First-principles data

Compound, Space group, Case, Functional, Remark, Result
AsSbSe₂Te, No. 160, "two-dimensional (2D) nanosheet, 1L", DFT (LDA), doubtful, CBM depth below vacuum 4.73 eV
Hf₂N₂S, No. 194, -, HSEsol, -, calculated largest energy gap near the Fermi level 1.675 eV; calculated E_gap (HOMO-LUMO) 1.675 eV
CsRbSnI₆, No. 216, -, DFT (LDA), doubtful: the cell and its end members may not have kept one structure, ΔH_mix relative to Cs₂SnI₆ (Fm3̄m) and Rb₂SnI₆ (Fm3̄m) 0.293 meV per atom
1T-LiTiS2, P-3m1, "(10-10) surface, 5.9 Å film", DFT (PBE), -, WF 4.68 eV
In₂BiTe₃, No. 164, "(101̄0) slab, 3.8 Å thick film", DFT (PBEsol), doubtful, electronic DOS in a window of about ±0.2 eV centered on the Fermi energy 0.436 states/eV per atom
TiCrH, No. 38, "(110) slab, 5.0 Å thick film", DFT (PBEsol), doubtful, electronic DOS in a window of about ±0.2 eV centered on the Fermi energy 0.891 states/eV per atom
MgTaNbO₆, No. 113, -, DFT (r2SCAN), -, volume per atom 11.4 Å³ per atom
GeSi₃, No. 160, "neutral Si on the Ge site, 28-atom simulation cell", HSEsol, -, calculated largest energy gap near the Fermi level 1.153 eV; calculated E_gap (HOMO-LUMO) 1.153 eV